Computed values

Cu (110) surface, no adsorbates, etch step CH3F(g) → CH3 (on 2 Cu) + F (on 2 Cu) (CH3F breaking its C-F bond), 1.08 nm² cell; r2SCAN+rVV10 (remark: its electronic state is in doubt); r(F-C) at the TS, bond broken 2.01 Å; minimum possible magnitude of the TS imaginary frequency 423 cm^-1